DFT results

| compound | system | theory | remark | result |
|---|---|---|---|---|
| a-HfO2 with an OH site density of 6.7 sites/nm² | (cyclopentadienyl)tris(dimethylamido)hafnium adsorbed on a full inhibitor layer of trimethoxy(phenyl)silane (bound by SiPh(OMe)3 + H* → SiC8H11O2* + CH4O; 2.5 per nm²), less one molecule per cell,, cell footprint 1.19 nm², gas pressure set to 10 Pa | transition-state theory on ωB97M-V//r2SCAN+rVV10 | not checked against measurements; one patch of a glass that a learned potential made; the reference layer relaxed to a lower form; with estimated vibrations | log10 of the equilibrium fractional coverage by the intact molecule, ignoring reactions (250 °C) -4.0 |
| W(110) (clean surface) | reaction PC8H19O3* → C8H18 + PHO3* at a full inhibitor layer of octylphosphonic acid (bound by OctPO3H2 → PC8H18O3* + ½ H2; 5.4 per nm²), 1.48 nm² supercell | r2SCAN+rVV10 | - | P-C distance at the transition state (a bond that the reaction breaks) 2.30 Å; lower bound on the transition state's imaginary frequency 1120 cm-1 |
| a-SiO2 with an OH site density of 4.1 sites/nm² | reaction [C6H5O]* + HfCl4 → Cl* + [C6H5O]HfCl3 at a full inhibitor layer of phenol (bound by phenol + OH* → C6H5O* + H2O; 4.1 per nm²), less one molecule per cell,, 1.45 nm² supercell | r2SCAN+rVV10 | not checked against measurements; an unconfirmed saddle; one patch of a glass that a learned potential made; the slab has a lower form | transition-state energy (relative to the separated reactants) 0.70 eV; activation barrier (from the adsorbed state) 1.33 eV |
| Cu(111) (clean surface) | tricarbonyl(trimethylenemethane)ruthenium adsorbed, 0.88 nm² supercell | rev-vdW-DF2//r2SCAN+rVV10 | this method missed its lab check on desorption; a lower, reacted state exists | molecular adsorption energy (negative if bound) -0.19 eV |